DFT-r2SCAN run on Ti7Nb8SnC16 (space group P-1, no. 2) finished: density ρ = 6.61 g cm⁻³, decomposition energy (negative if stable) = 148 meV atom⁻¹, energy of cohesion = 7.17 eV atom⁻¹, electronic DOS g(E_F) = 0.31 per eV per atom
HSE06+D3 run on Nd3Au3Bi4 (space group I-43d, no. 220) finished: density ρ = 12.22 g cm⁻³, decomposition energy (negative if stable) = -63 meV atom⁻¹
DFT-r2SCAN run on AgS2 (space group Pa-3) finished: density ρ = 4.80 g cm⁻³, decomposition energy (negative if stable) = -19 meV atom⁻¹, energy of cohesion = 2.99 eV atom⁻¹, electronic DOS g(E_F) = 0.44 per eV per atom
r2SCAN+rVV10 run on Sc5W2C7 (space group C2/m, no. 12) finished: density ρ = 6.87 g cm⁻³, decomposition energy (negative if stable) = 48 meV atom⁻¹, energy of cohesion = 7.11 eV atom⁻¹, electronic DOS g(E_F) = 0.22 per eV per atom
DFT-r2SCAN run on LaNiAg (space group Cmcm, no. 63) finished: density ρ = 7.96 g cm⁻³, decomposition energy (negative if stable) = 19 meV atom⁻¹, energy of cohesion = 4.09 eV atom⁻¹, electronic DOS g(E_F) = 0.72 per eV per atom
DFT-r2SCAN run on BaGaN (space group P4/nmm, no. 129) finished: density ρ = 5.55 g cm⁻³, decomposition energy (negative if stable) = 98 meV atom⁻¹, energy of cohesion = 3.81 eV atom⁻¹, electronic DOS g(E_F) = 0.28 per eV per atom
DFT-r2SCAN run on La15Ni8O32 (space group Cm) finished: density ρ = 6.89 g cm⁻³, decomposition energy (negative if stable) = 20 meV atom⁻¹, energy of cohesion = 6.29 eV atom⁻¹, electronic DOS g(E_F) = 0.05 per eV per atom
DFT-r2SCAN run on rock-salt ZrN (space group Fm-3m) finished: density ρ = 7.25 g cm⁻³, energy of cohesion = 7.17 eV atom⁻¹, electronic DOS g(E_F) = 0.324 per eV per atom; vs experiment: density 7.29 g/cm³, cohesive energy 335 kcal/mol